According to r2SCAN+rVV10, Fr2PuCl6 (P-3m1) has an electron DOS mass m_de of 12 m_e, a conduction band effective density of states N_c at room temperature of 1e+21 cm^-3, a spacing of the two lowest conduction bands in the spin channel of the CBM of 0.15 eV, an exchange splitting between the conduction band minima of the two spin channels of 1.07 eV, an effective hole mass of 13 m_e and a hole density-of-states effective mass of 11 m_e.